r²SCAN run on Mg3Ti4N7 (space group R3) finished: incompressibility = 229 GPa
r2SCAN+U run on Cr2SnO6 (space group No. 136) finished: incompressibility = 231 GPa
r²SCAN run on TiNbS3 (space group No. 148) finished: incompressibility = 85 GPa
r²SCAN run on La2Hf2O5S2 (space group I4/mmm) finished: incompressibility = 131 GPa
r2SCAN+U run on TaVO5 (space group No. 85) finished: incompressibility = 53 GPa
r²SCAN run on ZrAl3C3 (space group No. 194) finished: incompressibility = 193 GPa
r²SCAN run on Co2OsGe4 (space group No. 88) finished: incompressibility = 174 GPa
r²SCAN run on TlSnAs2 (space group No. 166) finished: incompressibility = 58 GPa